[r²SCAN+rVV10] GeSeS3 (space group P1, No. 1): magnetization M = 0.00 Bohr magnetons per atom